Calculated properties

With LAK with a full core hole on r2SCAN geometries, we obtain for an O atom (neighbours In at 2.05 Å (which has 4 O), In at 2.11 Å (6 O), In at 2.28 Å (6 O)) in amorphous In-Ga-Zn oxide (In:Ga:Zn = 3:2:1) (defect-free, quenched sample 5, 1 eV broadening, energy scale calibrated to ZnO's measured peak) (remark: not checked against measurements; a learned potential made the glass) an O K-edge absorption cross section at the 1st of 3 peaks of 1.29 Mb, an O K-edge XANES peak height (absolute cross section, 2nd of 3 peaks) of 0.58 Mb and an O K-edge absorption cross section at the 3rd of 3 peaks of 0.62 Mb.
With LAK with a full core hole on r2SCAN geometries, we obtain for an O atom (neighbours Zn at 1.98 Å (which has 5 O), In at 2.07 Å (6 O), In at 2.15 Å (7 O), In at 2.28 Å (6 O)) in amorphous 2:1:1 indium-gallium-zinc oxide (defect-free, quenched sample 8, 1 eV broadening, energy scale calibrated to ZnO's measured peak) (remark: not checked against measurements; a learned potential made the glass) an O K-edge absorption cross section at the 1st of 2 peaks of 1.15 Mb and an O K-edge XANES peak height (absolute cross section, 2nd of 2 peaks) of 0.79 Mb.
With r2SCAN with a full core hole, we obtain for an O atom (neighbours Zn at 1.85 Å (which has 3 O), Ga at 1.88 Å (4 O), Zn at 2.00 Å (4 O), Zn at 2.09 Å (4 O)) in low-density non-crystalline InGaZnO4 (mass density 5.24 g/cm³) (defect-free, quenched sample 5, rearranged to a lower form, 1 eV broadening, energy scale calibrated to ZnO's measured peak) (remark: not checked against measurements; a learned potential made the glass) an O K-edge absorption cross section at the 1st of 2 peaks of 1.21 Mb and an O K-edge XANES peak height (absolute cross section, 2nd of 2 peaks) of 0.48 Mb.
With r2SCAN with half a core hole, we obtain for the mean spectrum of 8 random O atoms in amorphous 3:1:1 indium-gallium-zinc oxide (defect-free, quenched sample 5, 1 eV broadening, energy scale calibrated to ZnO's measured peak) (remark: not checked against measurements; a learned potential made the glass) an O K-edge absorption cross section at the 1st of 2 peaks of 0.96 Mb and an O K-edge XANES peak height (absolute cross section, 2nd of 2 peaks) of 0.94 Mb.
With r2SCAN with a full core hole, we obtain for an O atom (of a hydroxyl; neighbours Ga at 1.90 Å (which has 4 O), Ga at 1.94 Å (4 O); H at 0.979 Å; 0.98 Å from the defect) at interstitial H (charge +1; as a hydroxyl; nearest metals Ga at 2.4 Å, Ga at 2.4 Å, Ga at 3.0 Å, Ga at 3.1 Å and In at 3.4 Å) in indium gallium oxide (amorphous, 1 In per 2 Ga) (1 eV broadening, energy scale calibrated to ZnO's measured peak) (remark: not checked against measurements; a learned potential made the glass) an O K-edge absorption cross section at the 1st of 2 peaks of 1.85 Mb and an O K-edge XANES peak height (absolute cross section, 2nd of 2 peaks) of 0.46 Mb.
Calculations on an O atom (neighbours Ga at 1.82 Å (which has 4 O), Ga at 1.84 Å (4 O), Ga at 2.11 Å (5 O)) in amorphous 1:4:1 indium-gallium-zinc oxide (defect-free, quenched sample 2, 1 eV broadening, energy scale calibrated to ZnO's measured peak) with r2SCAN with half a core hole (remark: not checked against measurements; a learned potential made the glass) yield an O K-edge absorption cross section at the 1st of 2 peaks of 1.17 Mb and an O K-edge XANES peak height (absolute cross section, 2nd of 2 peaks) of 0.95 Mb.
Calculations on an O atom (of a hydroxyl; neighbours Ga at 1.88 Å (which has 5 O), Zn at 2.12 Å (4 O); H at 0.970 Å; 0.97 Å from the defect) at interstitial H (charge +1; as a hydroxyl; nearest metals Ga at 2.4 Å, Zn at 2.7 Å, Ga at 2.8 Å, Zn at 2.8 Å and Ga at 3.4 Å) in gallium zinc oxide (amorphous, 1 Ga per 1 Zn) (1 eV broadening, energy scale calibrated to ZnO's measured peak) with r2SCAN with a full core hole (remark: not checked against measurements; a learned potential made the glass) yield an O K-edge absorption cross section at the 1st of 2 peaks of 1.59 Mb and an O K-edge XANES peak height (absolute cross section, 2nd of 2 peaks) of 0.76 Mb.
With r2SCAN with a full core hole, we obtain for an O atom (neighbours In at 2.11 Å (which has 5 O), In at 2.14 Å (5 O), In at 2.25 Å (5 O), In at 2.55 Å (5 O); 2.35 Å from the defect) at an O vacancy (charge +2; the missing O was bonded to 3 In; nearest metals In at 2.2 Å, In at 2.3 Å, In at 2.4 Å, Ga at 3.6 Å and Ga at 3.8 Å) in amorphous In-Ga oxide (In:Ga = 3:1) (1 eV broadening, energy scale calibrated to ZnO's measured peak) (remark: not checked against measurements; a learned potential made the glass; includes a lasting rearrangement of the glass) an O K-edge absorption cross section at the 1st of 2 peaks of 1.46 Mb and an O K-edge XANES peak height (absolute cross section, 2nd of 2 peaks) of 0.46 Mb.
With r2SCAN with half a core hole, we obtain for an O atom (neighbours Zn at 1.92 Å (which has 4 O), In at 2.10 Å (4 O), In at 2.14 Å (5 O), Zn at 2.27 Å (5 O)) in amorphous 1:1:4 indium-gallium-zinc oxide (defect-free, quenched sample 5, 1 eV broadening, energy scale calibrated to ZnO's measured peak) (remark: not checked against measurements; a learned potential made the glass) an O K-edge absorption cross section at the 1st of 4 peaks of 0.94 Mb, an O K-edge XANES peak height (absolute cross section, 2nd of 4 peaks) of 1.23 Mb, an O K-edge absorption cross section at the 3rd of 4 peaks of 0.57 Mb and an O K-edge NEXAFS peak height (absolute cross section, 4th of 4 peaks) of 0.59 Mb.
With r2SCAN with a full core hole, we obtain for an O atom (neighbours Zn at 1.84 Å (which has 4 O), Zn at 1.98 Å (4 O), Zn at 2.05 Å (5 O), In at 2.16 Å (6 O)) in indium zinc oxide (amorphous, 1 In per 5 Zn) (defect-free, quenched sample 3, 1 eV broadening, energy scale calibrated to ZnO's measured peak) (remark: not checked against measurements; a learned potential made the glass) an O K-edge absorption cross section at the 1st of 4 peaks of 0.80 Mb, an O K-edge XANES peak height (absolute cross section, 2nd of 4 peaks) of 0.89 Mb, an O K-edge absorption cross section at the 3rd of 4 peaks of 0.79 Mb and an O K-edge NEXAFS peak height (absolute cross section, 4th of 4 peaks) of 0.40 Mb.
With r2SCAN with a full core hole, we obtain for an O atom (of a hydroxyl; neighbours Zn at 1.98 Å (which has 4 O), In at 2.17 Å (6 O), Zn at 2.19 Å (5 O); H at 1.013 Å; 1.01 Å from the defect) at interstitial H (charge +1; as a hydroxyl; nearest metals Zn at 2.4 Å, Zn at 2.5 Å, In at 2.5 Å, Ga at 2.7 Å and In at 2.7 Å) in amorphous 2:1:3 indium-gallium-zinc oxide (1 eV broadening, energy scale calibrated to ZnO's measured peak) (remark: not checked against measurements; a learned potential made the glass; includes a lasting rearrangement of the glass) an O K-edge absorption cross section at the 1st of 3 peaks of 0.79 Mb, an O K-edge XANES peak height (absolute cross section, 2nd of 3 peaks) of 0.94 Mb and an O K-edge absorption cross section at the 3rd of 3 peaks of 1.19 Mb.
With r2SCAN with half a core hole, we obtain for an O atom (neighbours Zn at 1.97 Å (which has 5 O), In at 2.06 Å (5 O), In at 2.12 Å (6 O)) in amorphous 1:2:1 indium-gallium-zinc oxide (defect-free, quenched sample 7, 1 eV broadening, energy scale calibrated to ZnO's measured peak) (remark: not checked against measurements; a learned potential made the glass) an O K-edge absorption cross section at the 1st of 4 peaks of 0.83 Mb, an O K-edge XANES peak height (absolute cross section, 2nd of 4 peaks) of 1.00 Mb, an O K-edge absorption cross section at the 3rd of 4 peaks of 0.79 Mb and an O K-edge NEXAFS peak height (absolute cross section, 4th of 4 peaks) of 0.48 Mb.
Calculations on the mean spectrum of 8 random O atoms in amorphous Ga-Zn oxide (Ga:Zn = 1:5) (defect-free, quenched sample 5, 1 eV broadening, energy scale calibrated to ZnO's measured peak) with r2SCAN with a full core hole (remark: not checked against measurements; a learned potential made the glass) yield an O K-edge absorption cross section at the 1st of 2 peaks of 0.99 Mb and an O K-edge XANES peak height (absolute cross section, 2nd of 2 peaks) of 0.97 Mb.
With LAK with a full core hole on r2SCAN geometries, we obtain for an O atom (neighbours Ga at 1.96 Å (which has 5 O), In at 2.10 Å (6 O), In at 2.28 Å (6 O), In at 2.37 Å (6 O)) in amorphous 2:3:1 indium-gallium-zinc oxide (defect-free, quenched sample 3, 1 eV broadening, energy scale calibrated to ZnO's measured peak) (remark: not checked against measurements; a learned potential made the glass) an O K-edge absorption cross section at the 1st of 3 peaks of 0.96 Mb, an O K-edge XANES peak height (absolute cross section, 2nd of 3 peaks) of 0.80 Mb and an O K-edge absorption cross section at the 3rd of 3 peaks of 0.87 Mb.
With r2SCAN with a full core hole, we obtain for an O atom (neighbours Zn at 1.86 Å (which has 4 O), Zn at 1.88 Å (4 O), Zn at 1.91 Å (4 O)) in gallium zinc oxide (amorphous, 1 Ga per 2 Zn) (defect-free, quenched sample 6, 1 eV broadening, energy scale calibrated to ZnO's measured peak) (remark: not checked against measurements; a learned potential made the glass) an O K-edge absorption cross section at the 1st of 2 peaks of 0.99 Mb and an O K-edge XANES peak height (absolute cross section, 2nd of 2 peaks) of 0.69 Mb.
With r2SCAN with half a core hole, we obtain for an O atom (neighbours Ga at 1.84 Å (which has 4 O), Ga at 1.84 Å (4 O), In at 2.16 Å (6 O); 3.86 Å from the defect) at an O vacancy (charge 0; the missing O was bonded to 1 In and 2 Ga; nearest metals Ga at 1.4 Å, In at 1.9 Å, Ga at 2.2 Å, In at 3.6 Å and Ga at 3.7 Å) in amorphous In-Ga oxide (In:Ga = 1:1) (1 eV broadening, energy scale calibrated to ZnO's measured peak) (remark: not checked against measurements; a learned potential made the glass) an O K-edge absorption cross section at the 1st of 4 peaks of 1.12 Mb, an O K-edge XANES peak height (absolute cross section, 2nd of 4 peaks) of 0.97 Mb, an O K-edge absorption cross section at the 3rd of 4 peaks of 0.85 Mb and an O K-edge NEXAFS peak height (absolute cross section, 4th of 4 peaks) of 0.59 Mb.